Calculations on the reaction O-H* + Ru(C6H6)(chd) → O-Ru(C6H6)(chd·H)* (Ru(C6H6)(chd) = (benzene)(1,3-cyclohexadiene)ruthenium) at a full inhibitor layer of (dimethylamino)trimethylsilane (bound by SiMe3(NMe2) + H* → SiC3H9* + C2H7N; 0.7 per nm²) on methylated amorphous SiO2 (a model of SiOCH), with 2.8 Si-CH3 and 1.4 OH per nm² (1.45 nm² cell, gas at 10 Pa) with transition-state theory on r2SCAN+rVV10 (remark: not checked against measurements; one patch of a glass that a learned potential made; the slab may have a lower form; with estimated vibrations) yield an Arrhenius activation energy referenced to the adsorbed state at 250 °C of 1.64 eV, a log10 of the forward prefactor in s⁻¹ at 250 °C, with the adsorbed state as the initial state of 11.5, a log10 k_fwd (k_fwd in s⁻¹, adsorbed reactant) at 250 °C of -4.2, a log10 of the reverse rate constant in s⁻¹ at 250 °C of 2.7 and a log10 of the site-normalized forward reaction rate in s⁻¹ at 250 °C, treating the reaction as irreversible of -13.0.
With transition-state theory on r2SCAN+rVV10, we obtain for the reaction [C2H4S2]H* + MoCl5 → [C2H4S2]MoCl4* + HCl at a full inhibitor layer of 1,2-ethanedithiol (bound by ethanedithiol + NH2* → C2H5S2* + NH3; 3.4 per nm²), less one molecule per cell, on amorphous Si3N4 with 4.3×10¹⁴ cm⁻² NH2 and 4.3×10¹⁴ cm⁻² NH (10 Pa gas pressure, 1.16 nm² cell) (remark: not checked against measurements; its edge-sharing tetrahedra may be unusually reactive; one patch of a glass that a learned potential made; the reference layer relaxed to a lower form; the slab has a lower form; with estimated vibrations) an Arrhenius activation energy referenced to the adsorbed state at 400 °C of 0.74 eV, a log10 of the forward prefactor in s⁻¹ at 400 °C, with the adsorbed state as the initial state of 13.2, a log10 k_fwd (k_fwd in s⁻¹, adsorbed reactant) at 400 °C of 7.6, a log10 of the reverse rate constant in s⁻¹ at 400 °C of 10.2 and a log10 of the reactive sticking probability at 400 °C of -0.6.
With transition-state theory on r2SCAN+rVV10, we obtain for the reaction MoCl5 → MoCl4* + Cl* at a full inhibitor layer of trimethoxy(propyl)silane (bound by Si(nPr)(OMe)3 → SiC5H13O2* + CH2O* + ½ H2; 2.0 per nm²), less one molecule per cell, on bare W(110) (1.48 nm² cell, gas at 10 Pa) (remark: not checked against measurements; from a constrained structure, not a true saddle; other bonds change too; the reference layer relaxed to a lower form; with estimated vibrations) an Arrhenius activation energy referenced to the adsorbed state at 400 °C of 0.56 eV, a log10 of the forward prefactor in s⁻¹ at 400 °C, with the adsorbed state as the initial state of 13.2, a log10 k_fwd (k_fwd in s⁻¹, adsorbed reactant) at 400 °C of 9.0, a log10 of the reverse rate constant in s⁻¹ at 400 °C of 9.3 and a log10 of the site-normalized forward reaction rate in s⁻¹ at 400 °C, treating the reaction as irreversible of 4.1.
With transition-state theory on optB88-vdW//r2SCAN+rVV10, we obtain for the reaction [C2H3O2]* + Ru(C6H6)(chd) → [C2H3O2]Ru(C6H6)* + chd (Ru(C6H6)(chd) = (benzene)(1,3-cyclohexadiene)ruthenium) at a full inhibitor layer of acetic acid (bound by AcOH → C2H3O2* + ½ H2; 7.6 per nm²) on bare Ru(0001) (1.57 nm² cell, gas at 10 Pa) (remark: not checked against measurements; from a constrained structure, not a true saddle; the true top may be higher; with estimated vibrations) an Arrhenius activation energy referenced to the adsorbed state at 250 °C of 2.72 eV, a log10 k_fwd (k_fwd in s⁻¹, adsorbed reactant) at 250 °C of -13.4 and a log10 of the reactive sticking probability at 250 °C of -28.3.